Calculated properties

A sheet of TaNbS4 was studied in revPBE, where its calculated energy gap equals 0.00 eV.
Within AM05, Hf2ZrC2N (space group I4mm) is found to have a calculated energy gap of 0.00 eV.